DFT results

MnCoNi (P3m1), +1.5% biaxial strain in the (0001) plane by MEAM (force field) -> strain energy per atom 4.627 meV/atom, direction-averaged in-plane stress σ_ip (positive for tension) 4.245 GPa
MgAl2O4 (Imma), +1.2% biaxial strain in the (010) plane by PET-OMat-S (machine-learned potential) -> strain energy per atom 3.788 meV/atom, direction-averaged in-plane stress σ_ip (positive for tension) 5.101 GPa
sellaite (magnesium fluoride), +3% isotropic strain within the (001) plane by LDA -> strain energy per atom 10.44 meV/atom, direction-averaged in-plane stress σ_ip (positive for tension) 5.636 GPa
monoclinic La2SO6 (C2/c, #15), -0.8% isotropic strain within the (010) plane by CHGNet 0.3.0 (machine-learned potential) -> strain energy per atom 0.589 meV/atom, direction-averaged in-plane stress σ_ip (positive for tension) -0.823 GPa
WRe2S3Se3, sheet, +1% biaxial strain in its plane by PET-OMAD-S (machine-learned potential) -> strain energy per atom 2.908 meV/atom, mean in-plane 2D stress (positive = tensile) 1.547 N/m
trigonal Cs2TiF6 (cesium hexafluorotitanate) (P-3m1, #164), +2.4% strain applied along the [1-100] axis by r2SCAN -> strain energy per atom 0.858 meV/atom, axial stress under uniaxial loading (tensile positive) 0.798 GPa
KNbO3 (P4mm), -2.4% biaxial strain in the (001) plane by PET-OMat-S (machine-learned potential) -> strain energy per atom 2.774 meV/atom, direction-averaged in-plane stress σ_ip (positive for tension) 0.199 GPa
cubic ordered Ba0.5Sr0.5CrO3 (Fm-3m, #225), +3% biaxial strain in (001), no Poisson relaxation by PET-OMat-S (machine-learned potential) -> strain energy per atom 18.93 meV/atom, direction-averaged in-plane stress σ_ip (positive for tension) 7.612 GPa
Cs6OCl4 (R-3c), +1.6% uniaxial strain along [11-20] by PBEsol -> strain energy per atom 0.486 meV/atom, axial stress under uniaxial loading (tensile positive) 0.260 GPa
cubic perovskite cesium magnesium fluoride, +0.8% isotropic strain within the (001) plane by PET-MAD-S 1.6 (machine-learned potential) -> strain energy per atom 0.667 meV/atom, direction-averaged in-plane stress σ_ip (positive for tension) 0.899 GPa
trigonal ordered AlP0.25As0.375Sb0.375 (P3m1, #156), +1.2% strain applied along the [0001] axis by r2SCAN -> strain energy per atom 1.499 meV/atom, axial stress under uniaxial loading (tensile positive) 1.625 GPa
orthorhombic AgCuAs2S2 (Pmn21, #31), -3% isotropic strain within the (010) plane by SevenNet-0 (machine-learned potential) -> strain energy per atom 6.701 meV/atom, direction-averaged in-plane stress σ_ip (positive for tension) -1.658 GPa
GaSbBr6, nanosheet, +3% in-plane biaxial strain by PBE -> strain energy per atom 6.513 meV/atom, mean in-plane 2D stress (positive = tensile) 0.686 N/m
PtBi2 (I4/mmm), +2% biaxial strain in the (001) plane by r²SCAN+rVV10 (remark: doubtful) -> strain energy per atom 5.369 meV/atom
ordered Zr0.5Ti0.5Se2, nanosheet, -1% in-plane biaxial strain by PET-OMAD-S (machine-learned potential) -> strain energy per atom 1.614 meV/atom, mean in-plane 2D stress (positive = tensile) -0.706 N/m
hexagonal TaNbTiN3 (P-6m2, #187), +1% strain applied along the [11-20] axis by PET-OMat-S (machine-learned potential) -> strain energy per atom 1.492 meV/atom, axial stress under uniaxial loading (tensile positive) 4.459 GPa